Relaxed structures from a DFT study of these cases:
- the etch step (*Si)2(*SiH)SiH + F2(g) → (*Si)(*SiH)SiHF + *SiF (F2 breaking the Si-Si back bond; biaxially strained by -2%) on Si(100)-(2×1), with one H on each dimer atom
- the etch step F2(g) → F (on a further Si and a further Si) + F (on the site's neighbour Si), with the surface's Si-Si parted (the first reaction of F2 near the Si-Si back bond of (*Si)2(*SiH)SiH; biaxially strained by -2%) on Si(100)-(2×1), with one H on each dimer atom

They can include metastable forms, forms that only their symmetry keeps from distorting, and reference structures, such as a clean host or a free molecule. Many lattices were held, and may come from another functional. Learned potentials proposed many of the starting structures, and made any amorphous part.

A slab (2 F, 24 H and 56 Si atoms), relaxed in r2SCAN+rVV10 with the first 32 atoms held:
82
Lattice="10.6541 0 0 0 10.6541 0 0 0 25" pbc="T T F"
H 0.79 0.79 6.005
H 6.115 0.787 6
H 1.874 1.874 6.005
H 7.203 1.876 6
H 3.453 3.453 6.005
H 8.778 3.451 6
H 4.537 4.537 6.005
H 9.867 4.54 6
H 0.787 6.115 6
H 6.117 6.117 6.005
H 1.876 7.203 6
H 7.201 7.201 6.005
H 3.451 8.778 6
H 8.78 8.78 6.005
H 4.54 9.867 6
H 9.864 9.864 6.005
Si 0 0 6.928
Si 5.327 0 6.928
Si 2.663 2.663 6.928
Si 7.99 2.663 6.928
Si 0 5.327 6.928
Si 5.327 5.327 6.928
Si 2.663 7.99 6.928
Si 7.99 7.99 6.928
Si 3.995 1.332 8.287
Si 9.322 1.332 8.287
Si 1.332 3.995 8.287
Si 6.659 3.995 8.287
Si 3.995 6.659 8.287
Si 9.322 6.659 8.287
Si 1.332 9.322 8.287
Si 6.659 9.322 8.287
Si 7.96 0.027 9.653
Si 5.33 2.651 9.675
Si 10.648 2.67 9.652
Si 2.65 5.336 9.659
Si 8.018 5.31 9.661
Si 0.026 7.958 9.657
Si 5.309 8.014 9.671
Si 2.677 10.648 9.68
Si 9.342 9.342 10.935
Si 1.383 1.405 11
Si 3.94 3.961 10.999
Si 6.676 6.664 10.978
Si 6.649 1.325 11.106
Si 9.329 3.978 11.081
Si 1.323 6.63 11.101
Si 3.985 9.314 11.121
Si 0.005 0.042 12.251
Si 5.309 5.318 12.27
Si 8.001 8.063 12.31
Si 5.304 0.013 12.532
Si 7.994 2.668 12.495
Si 2.516 2.828 12.457
Si 0.042 5.247 12.513
Si 2.662 7.935 12.519
Si 9.074 6.492 13.629
Si 3.882 1.434 13.74
Si 6.531 3.998 13.747
Si 1.29 9.423 13.705
Si 9.42 1.311 13.759
Si 4.062 6.553 13.798
Si 6.712 9.27 13.825
Si 1.176 4.134 14.278
Si 2.218 0.451 15.021
Si 4.844 3.086 15.049
Si 7.395 5.724 15.022
Si 5.791 7.494 15.04
Si 0.493 2.079 15.137
Si 3.229 4.83 15.143
F 9.9 7.322 15.052
Si 8.4 10.329 15.053
Si 10.335 8.982 15.3
F 0.24 4.967 15.438
H 7.968 0.146 16.401
H 5.328 2.673 16.399
H 7.936 5.363 16.361
H 5.407 7.873 16.43
H 2.629 10.599 16.363
H 10.636 2.201 16.536
H 3.088 5.328 16.546
H 0.169 8.863 16.696

A slab (2 F, 24 H and 56 Si atoms), relaxed in r2SCAN+rVV10 with the first 32 atoms held:
82
Lattice="10.6541 0 0 0 10.6541 0 0 0 22.5" pbc="T T F"
H 0.79 0.79 6.005
H 6.115 0.787 6
H 1.874 1.874 6.005
H 7.203 1.876 6
H 3.453 3.453 6.005
H 8.778 3.451 6
H 4.537 4.537 6.005
H 9.867 4.54 6
H 0.787 6.115 6
H 6.117 6.117 6.005
H 1.876 7.203 6
H 7.201 7.201 6.005
H 3.451 8.778 6
H 8.78 8.78 6.005
H 4.54 9.867 6
H 9.864 9.864 6.005
Si 0 0 6.928
Si 5.327 0 6.928
Si 2.663 2.663 6.928
Si 7.99 2.663 6.928
Si 0 5.327 6.928
Si 5.327 5.327 6.928
Si 2.663 7.99 6.928
Si 7.99 7.99 6.928
Si 3.995 1.332 8.287
Si 9.322 1.332 8.287
Si 1.332 3.995 8.287
Si 6.659 3.995 8.287
Si 3.995 6.659 8.287
Si 9.322 6.659 8.287
Si 1.332 9.322 8.287
Si 6.659 9.322 8.287
Si 7.967 5.328 9.639
Si 7.969 0.024 9.661
Si 5.348 2.648 9.668
Si 10.649 2.672 9.651
Si 2.647 5.351 9.665
Si 0.044 7.961 9.664
Si 5.297 8.014 9.676
Si 2.692 10.623 9.693
Si 9.35 9.333 10.94
Si 1.365 1.366 10.997
Si 4.02 4.029 10.977
Si 9.255 3.966 11.007
Si 6.639 6.665 10.994
Si 6.644 1.322 11.111
Si 1.349 6.648 11.132
Si 3.979 9.275 11.168
Si 8.001 8.025 12.273
Si 0.045 10.638 12.293
Si 2.687 2.746 12.351
Si 5.339 5.319 12.376
Si 10.526 5.317 12.378
Si 5.302 0.013 12.533
Si 8.021 2.64 12.492
Si 2.692 7.901 12.645
Si 1.172 3.932 13.69
Si 9.272 6.749 13.744
Si 9.424 1.251 13.765
Si 3.934 1.44 13.825
Si 6.683 4.043 13.796
Si 6.769 9.314 13.763
Si 1.297 9.389 13.82
Si 4.145 6.529 13.989
F 1.761 5.134 14.623
Si 7.58 5.828 15.029
Si 5.935 7.577 15.033
Si 10.187 8.47 15.031
Si 8.509 10.183 15.032
Si 2.184 0.51 15.064
Si 0.469 2.183 15.057
Si 5.105 2.97 15.136
Si 4.074 4.973 15.846
H 5.741 2.311 16.317
H 0.019 2.606 16.412
H 8.011 5.444 16.404
H 5.586 7.989 16.423
H 10.556 8.042 16.41
H 8.102 10.59 16.407
H 2.575 0.126 16.451
F 2.817 4.768 16.825
H 5.104 5.527 16.774
